Simulation summary

* Ca4Cu3AgCo2O4S4 [C222]: BEEF-vdW (remark: doubtful) largest spin moment on one atom 1.465 μB
* W13Cr3 [Amm2], Ti substituting for W (site 2 of 7), 1 in 26: SG4 density of states within about 0.4 eV of the Fermi level 0.546 states/eV per atom
* Sc4C2SbP [P-6m2], neutral Sb-on-P antisite, 32-atom cell, from the pure elements: r2SCAN meta-GGA defect formation energy 1.37 eV
* Ir2Nb2Ca [I4/mmm]: PET-OMAD-S (machine-learned potential) volume 20.2 Å³ per atom
* palmierite-type Ba3Nb2O8 [R-3m], H substituting for O (2-fold site), 1 in 16: r2SCAN meta-GGA lattice constant a 6.072 Å, lattice constant c 21.31 Å, mean distance from the doped site to its nearest neighbour 1.842 Å, change in volume per atom 0.106 %
* InSb2S4F [C2/m]: SOGGA11 (remark: doubtful: it includes the strain energy of another functional's geometry) energy of formation -0.51 eV per atom
* SnPbLa2O6 [R3], N-on-O substitution (3-fold site), 1-in-24 replacement: r2SCAN meta-GGA net spin moment of the cell 1 μB, largest spin moment on one atom 0.335 μB
* C14 Mg2Lu [P63/mmc], (10-10) surface, 15.4 Å film: r2SCAN meta-GGA density of states within about 0.2 eV of the Fermi level 0.864 states/eV per atom
* Al5Ga3P6As2 [Pm]: DD-r2SCANH computed widest gap near the Fermi level 2.154 eV, computed gap between filled and empty levels 2.154 eV
* Al4Ni3Rh(110) [P4/mmm], 8.2 Å thick film: HSEsol (remark: doubtful: it includes the strain energy of another functional's geometry) surface energy 2.00 J/m²
* GaAgAuY [Imm2]: DFT (PBEsol) density of states within about 0.4 eV of the Fermi level 0.363 states/eV per atom
* Al3B5N5P3 [Cm], neutral B-site vacancy (site 1 of 5), 32-site supercell, all Δμ = 0 relative to the elemental phases: PET-OMat-S (machine-learned potential) (remark: doubtful: it includes the strain energy of another functional's geometry) defect formation energy 3.59 eV
* InAuAg2 [P3m1]: DFT (PBEsol) (remark: doubtful) density of states within about 0.2 eV of the Fermi level 0.253 states/eV per atom, mean Fermi velocity 11.30 10⁵ m/s
* Al4Ga3AuBa2 [P-4m2], La-on-Ba substitution, 1-in-8 replacement: rMS-RPBEl density of states within about 0.4 eV of the Fermi level 0.333 states/eV per atom
* Zn2MgSe2Te [Imm2]: DFT (PBEsol) energy of formation -0.71 eV per atom
* LaY2In6 [P6/mmm]: DFT (PBEsol) density of states within about 0.4 eV of the Fermi level 0.496 states/eV per atom